According to r2SCAN+rVV10, Fe on Al's site in In3AlAs4 [P-43m] (an ordered alloy) has a net atomic charge of Fe from Bader analysis, defect charge state 0 of 0.86 e and a net atomic charge of Fe from Bader analysis, defect charge state -1 of 0.75 e.

At the r2SCAN+rVV10 level, substitutional iron on the tungsten site (FeW) in 2H-tungsten(IV) sulfide [P6_3/mmc, no. 194] shows a net atomic charge of Fe from Bader analysis, defect charge state +1 of 0.82 e, a net atomic charge of Fe from Bader analysis, defect charge state 0 of 0.91 e, a net atomic charge of Fe from Bader analysis, defect charge state -1 of 0.96 e, a net atomic charge of Fe from Bader analysis, defect charge state -2 of 1.02 e and a net atomic charge of Fe from Bader analysis, defect charge state -3 of 1.11 e.

At the r2SCAN+rVV10 level, iron at an interstitial site (Fe_i) in zinc-blende indium monoarsenide shows a net atomic charge of Fe from Bader analysis, defect charge state +2 of 0.73 e and a net atomic charge of Fe from Bader analysis, defect charge state +1 of 0.53 e.

According to r2SCAN, iron at an interstitial site (Fe_i) in carbon [Fd-3m, no. 227] has a net atomic charge of Fe from Bader analysis, defect charge state +2 of 0.87 e, a net atomic charge of Fe from Bader analysis, defect charge state +1 of 0.85 e, a net atomic charge of Fe from Bader analysis, defect charge state 0 of 0.83 e, a net atomic charge of Fe from Bader analysis, defect charge state -1 of 0.74 e and a net atomic charge of Fe from Bader analysis, defect charge state -2 of 0.67 e.

At the r2SCAN+rVV10 level, a top Fe atom (originally bonded to 5 O) carrying 3 acac (the surface has 3 H on its O atoms) on bare (01-12) surface of α-Fe2O3 (surface area of 1.35 nm² per cell) (remark: a state may be metastable; crowded by its periodic images) shows a Bader charge of the Fe atom of 1.90 e, a total ligand charge by Bader partitioning of -2.06 e, a displacement of the Fe atom away from the surface of 1.30 Å, a shortest Fe–surface bond length of 1.98 Å and a residual coordination number of the Fe atom to the surface of 3.

At the r2SCAN+rVV10 level, substitutional iron on the cadmium site (FeCd) in wurtzite cadmium(II) selenide shows a net atomic charge of Fe from Bader analysis, defect charge state +1 of 1.14 e and a net atomic charge of Fe from Bader analysis, defect charge state 0 of 0.99 e.

According to r2SCAN, interstitial Fe in FeSi-type RuSi [P213] has a net atomic charge of Fe from Bader analysis, defect charge state +2 of -1.18 e, a net atomic charge of Fe from Bader analysis, defect charge state +1 of -1.14 e, a net atomic charge of Fe from Bader analysis, defect charge state -1 of -1.10 e and a net atomic charge of Fe from Bader analysis, defect charge state -2 of -1.25 e.

At the r2SCAN level, substitutional iron on the aluminum site (FeAl) in ordered Ga0.125Al0.875N [Cm, no. 8] (atomically ordered alloy, substitution at the 2a Wyckoff site, 4 neighbouring N atoms, average site–N distance 1.90 Å) shows a net atomic charge of Fe from Bader analysis, defect charge state +2 of 1.57 e, a net atomic charge of Fe from Bader analysis, defect charge state +1 of 1.55 e, a net atomic charge of Fe from Bader analysis, defect charge state 0 of 1.53 e and a net atomic charge of Fe from Bader analysis, defect charge state -1 of 1.17 e.

At the r2SCAN+rVV10 level, Fe on Mo's site in 2H-MoS2 [P63/mmc] (remark: this charge state isn't settled) shows a net atomic charge of Fe from Bader analysis, defect charge state 0 of 0.88 e.

At the r2SCAN level, substitutional iron on the aluminum site (FeAl) in ordered Sc0.125Al0.875N [Cm, no. 8] (atomically ordered alloy, substitution at the 2a Wyckoff site, 4 neighbouring N atoms, average site–N distance 1.91 Å) shows a net atomic charge of Fe from Bader analysis, defect charge state +3 of 1.56 e, a net atomic charge of Fe from Bader analysis, defect charge state +2 of 1.55 e, a net atomic charge of Fe from Bader analysis, defect charge state +1 of 1.54 e, a net atomic charge of Fe from Bader analysis, defect charge state 0 of 1.51 e, a net atomic charge of Fe from Bader analysis, defect charge state -1 of 1.16 e and a net atomic charge of Fe from Bader analysis, defect charge state -2 of 0.70 e.

At the r2SCAN level, substitutional iron on the yttrium site (FeY) in Al3N4Y [Cm, no. 8] (atomically ordered alloy) shows a net atomic charge of Fe from Bader analysis, defect charge state +2 of 1.50 e, a net atomic charge of Fe from Bader analysis, defect charge state +1 of 1.49 e, a net atomic charge of Fe from Bader analysis, defect charge state 0 of 1.47 e and a net atomic charge of Fe from Bader analysis, defect charge state -1 of 1.14 e.

According to r2SCAN, interstitial Fe in Cu2O [Pn-3m] has a net atomic charge of Fe from Bader analysis, defect charge state +2 of 1.00 e and a net atomic charge of Fe from Bader analysis, defect charge state +1 of 0.89 e.

At the r2SCAN level, iron at an interstitial site (Fe_i) in tetraboron carbide [Cm, no. 8] (remark: this charge state isn't settled) shows a net atomic charge of Fe from Bader analysis, defect charge state +2 of 0.89 e.

According to r2SCAN, substitutional iron on the boron site (FeB) in c-boron nitride has a net atomic charge of Fe from Bader analysis, defect charge state +1 of 1.33 e, a net atomic charge of Fe from Bader analysis, defect charge state -1 of 1.17 e and a net atomic charge of Fe from Bader analysis, defect charge state -2 of 0.79 e.

At the r2SCAN+rVV10 level, a top Fe atom (originally bonded to 5 Cl) on FeCl2(10-14) (1.50 nm² cell) shows a Bader charge of the Fe atom of 1.30 e and a shortest Fe–surface bond length of 2.31 Å.